crystal; theory; remark; reaction energy at infinite separation of the adsorbed species [eV]
H loss from cyclo[C(CHCH3)CHCH(O)CHCHCH]* to the surface, giving cyclo[C(CHCH2)CHCH(O)CHCHCH]* + H*, on Mo(111); rev-vdW-DF2; not checked against measurements; -0.33